Calculated properties

With PBE, we obtain for a (110)-oriented surface of β-brass (CuZn) (No. 221) (thickness t = 6.3 Å) a surface energy per unit area of 1.1 J/m2.
Calculations on the (010) surface of WMoC (P21212) (5.2 Å film) with vdW-DF-cx (remark: doubtful: it includes the strain energy of another functional's geometry) yield a surface energy per unit area of 3.9 J/m2.
With PBEsol, we obtain for a (100)-oriented FeB-type zirconium monogermanide surface (thickness t = 7.0 Å) a surface energy per unit area of 2.2 J/m2.
Calculations on a (0001)-oriented Na3As-type trisodium antimonide surface (thickness t = 19.1 Å) with PET-OMat-S (machine-learned potential) yield a surface energy per unit area of 0.2 J/m2.
With SevenNet-l3i5 (machine-learned potential), we obtain for a (10-10)-oriented Cu5Pt surface (No. 164) (thickness t = 4.5 Å) a surface energy per unit area of 1.6 J/m2.
Calculations on the (111) surface of Sc (Fm-3m) (8.1 Å film) with LDA yield a surface energy per unit area of 1.5 J/m2.
Calculations on a (001)-oriented Cr2NiTe4 surface (No. 12) (thickness t = 17.9 Å) with r2SCAN (remark: doubtful: it includes the strain energy of another functional's geometry) yield a surface energy per unit area of 0.9 J/m2.
With PBEsol, we obtain for a (11-20)-oriented 2H-zinc monoselenide surface (thickness t = 8.1 Å) (remark: doubtful: it includes the strain energy of another functional's geometry) a surface energy per unit area of 0.4 J/m2. In the lab, ZnSe (F-43m) shows a surface energy of 0.6 J/m² ((110) face, fracture energy, fracture experiments).
Calculations on a (010)-oriented BC5Li surface (No. 38) (thickness t = 11.5 Å) with PET-MAD-S 1.6 (machine-learned potential) yield a surface energy per unit area of 3.6 J/m2.
Calculations on a (010)-oriented NbSi2Ti surface (No. 71) (thickness t = 6.7 Å) with PET-OMat-S (machine-learned potential) yield a surface energy per unit area of 1.1 J/m2.
With PET-MAD-S 1.6 (machine-learned potential), we obtain for a (100)-oriented B2NbSc surface (No. 31) (thickness t = 9.5 Å) a surface energy per unit area of 2.9 J/m2.
With PBEsol, we obtain for a (001)-oriented beta-dilithium sulfate surface (No. 14) (thickness t = 7.9 Å) a surface energy per unit area of 0.3 J/m2.
Calculations on a (11-20)-oriented CdSSeZn surface (No. 156) (thickness t = 8.2 Å) with r2SCAN (remark: doubtful: it includes the strain energy of another functional's geometry) yield a surface energy per unit area of 0.3 J/m2.
With LDA, we obtain for the (100) surface of TaNbSe8 (P422) (6.0 Å film) (remark: doubtful: it includes the strain energy of another functional's geometry) a surface energy per unit area of 0.3 J/m2.
Calculations on the (110) surface of B2 PdCu (Pm-3m) (18.8 Å film) with LDA (remark: doubtful: it includes the strain energy of another functional's geometry) yield a surface energy per unit area of 1.9 J/m2.
Calculations on the (100) surface of BaCdSbF (P4/nmm) (4.6 Å film) with r2SCAN yield a surface energy per unit area of 0.5 J/m2.
With PBE, we obtain for a (11-20)-oriented Al3As2P surface (No. 156) (thickness t = 8.0 Å) a surface energy per unit area of 0.7 J/m2.
Calculations on a (100)-oriented t-zirconium(IV) oxide surface (thickness t = 10.8 Å) with PW91 (remark: doubtful: it includes the strain energy of another functional's geometry) yield a surface energy per unit area of 1.1 J/m2. Experiment gives ZrO2 (tetragonal, P42/nmc) a mean surface energy of 0.9 J/m² (powder, nanostructure, surface enthalpy, nanocrystalline, area from XRD crystallite size, oxide melt solution calorimetry).
With MEAM (force field), we obtain for a (001)-oriented Fe3Mn2 surface (No. 12) (thickness t = 13.3 Å) a surface energy per unit area of 2.1 J/m2.
Calculations on the (010) surface of TiSiO4 (Cmmm) (12.7 Å film) with LDA (remark: doubtful: it includes the strain energy of another functional's geometry) yield a surface energy per unit area of 1.4 J/m2.
Calculations on the (11-20) surface of Ge6SiC (P3m1) (7.6 Å film) with PET-OMAD-S (machine-learned potential) yield a surface energy per unit area of 0.8 J/m2.
Calculations on a (001)-oriented rock-salt lithium chloride surface (thickness t = 12.9 Å) with PBEsol yield a surface energy per unit area of 0.2 J/m2.
Calculations on a (101)-oriented bct indium metal surface (thickness t = 8.3 Å) with PBEsol (remark: doubtful: it includes the strain energy of another functional's geometry) yield a surface energy per unit area of 0.4 J/m2. In the lab, In (I4/mmm) shows a mean surface energy of 0.674 J/m² (high temperature, near melting point).
With r2SCAN, we obtain for the (010) surface of TiVO4 (Cmmm) (9.7 Å film) (remark: doubtful: it includes the strain energy of another functional's geometry) a surface energy per unit area of 0.5 J/m2.